Computed values

According to DFT-r2SCAN, PdPtCu$_2$ (P4/mmm) has a density of states at the Fermi energy of 0.67 per eV per atom.
At the DFT-r2SCAN level, FePd$_{14}$Pt (Amm2) shows a density of states at the Fermi energy of 1.07 per eV per atom.
According to DFT-r2SCAN, ZrNiIrIn (F-43m) has a density of states at the Fermi energy of 0.16 per eV per atom.
According to DFT-r2SCAN, AgZn$_2$Al (Pmmm) has a density of states at the Fermi energy of 0.25 per eV per atom.